* LiRuBi2O6 (space group #14), neutral O monovacancy (VO) (4-fold site), 40-site supercell: MGGAC (remark: not the ground state) total magnetic moment per cell 10 Bohr magnetons, largest atomic spin magnetic moment 1.962 Bohr magnetons
* TiTa3Mn8 (space group #156), Zr at the Ta position (ZrTa) (next to 12 Mn, 3 Ta and 1 Ti), substituted fraction x = 1/9: r2SCAN (remark: doubtful) total magnetic moment per cell 27.45 Bohr magnetons
* Co3B2O6 (space group Pnnm), Ga substituting for Co (site 2 of 2), 1 in 12: r2SCAN+rVV10 (remark: not the ground state) total magnetic moment per cell 32 Bohr magnetons, largest atomic spin magnetic moment 2.636 Bohr magnetons
* Cd3Hg3S4Se2 (space group #156), P at the Se position (PSe) (next to 4 Cd), substituted fraction x = 1/6: PBEsol+D3 (remark: doubtful: the moment doesn't fit the electron count, so bands are partly filled on this k-mesh) total magnetic moment per cell 0.518 Bohr magnetons, largest atomic spin magnetic moment 0.127 Bohr magnetons
* K3CrO8 (space group #121), Cs at the K position (CsK) (12-fold site), substituted fraction x = 1/6: LDA+U total magnetic moment per cell 2 Bohr magnetons, largest atomic spin magnetic moment 1.246 Bohr magnetons
* La2MoO5 (space group #87), Sb at the Mo position (SbMo), substituted fraction x = 1/4: vdW-DF-cx total magnetic moment per cell 1 Bohr magnetons, largest atomic spin magnetic moment 0.382 Bohr magnetons
* Ag2Bi2O2SSe (space group #99), P at the S position (PS), substituted fraction x = 1/4: r2SCAN+D3(BJ)-ATM (remark: doubtful) total magnetic moment per cell 0.943 Bohr magnetons
* Sr3Al2MoO9 (space group #164), neutral Sr monovacancy (VSr) (site 2 of 2), 45-site supercell: LDA total magnetic moment per cell 1.998 Bohr magnetons, largest atomic spin magnetic moment 0.277 Bohr magnetons
* GaAlNSb (space group #9), neutral Sb monovacancy (VSb), 40-site supercell: r2SCAN+D3(BJ)-ATM total magnetic moment per cell 1 Bohr magnetons, largest atomic spin magnetic moment 0.090 Bohr magnetons
* Na2SrPbCl6 (space group R3), neutral Na vacancy (site 1 of 2), 40-atom cell: PBEsol (remark: doubtful: the moment doesn't fit the electron count, so bands are partly filled on this k-mesh) total magnetic moment per cell 0.834 Bohr magnetons, largest atomic spin magnetic moment 0.044 Bohr magnetons
* Ga7N2P5 (space group #119), Cd at the Ga position (CdGa) (site 4 of 4), 14.3% Cd-doped: LDA (remark: doubtful) total magnetic moment per cell 0.158 Bohr magnetons, largest atomic spin magnetic moment 0.057 Bohr magnetons
* Zr2Sn2S5Se3 (space group #156), P at the S position (PS) (site 4 of 5), substituted fraction x = 1/20: rVV10 total magnetic moment per cell 1 Bohr magnetons, largest atomic spin magnetic moment 0.281 Bohr magnetons